Computed values

HSE06 hybrid DFT run on BiPS4 (Ibca) finished: formation energy from the elements = -0.3 eV per atom